First-principles data

## K2HgSiSe4 (space group I-42m), +2.4% uniaxial strain along [001], other dimensions held
HSE06 hybrid DFT results
calculated minimum direct band gap: 2.668 eV

## Na<sub>2</sub>SnGeCl<sub>6</sub> (space group R3, no. 146)
DFT (PBEsol) results
calculated minimum direct band gap: 2.875 eV

## HfSeH<sub>2</sub> (space group I4mm, no. 107)
HSE06 hybrid DFT results
calculated minimum direct band gap: 2.070 eV

## CdZn<sub>4</sub>S<sub>4</sub>Se (space group I-4m2, no. 119)
MS2 results
calculated minimum direct band gap: 1.929 eV

## Mg<sub>2</sub>CdO<sub>3</sub> (space group P-3m1, no. 164), P = 6 GPa
AM05 results
calculated minimum direct band gap: 2.300 eV

## KCaBr<sub>3</sub> (space group Cmcm, no. 63), (001) in-plane biaxial strain of -0.75%
HSE06 hybrid DFT results
calculated minimum direct band gap: 5.670 eV
ΔE vs. the undeformed cell: 0.406 meV/atom
average in-plane stress (tensile positive): -0.267 GPa

## BaTiF<sub>6</sub> (space group Cmme, no. 67)
HSE06 hybrid DFT results
calculated minimum direct band gap: 6.178 eV

## MgHfF<sub>6</sub> (space group Fm-3m, no. 225)
HSE06 hybrid DFT results
calculated minimum direct band gap: 9.758 eV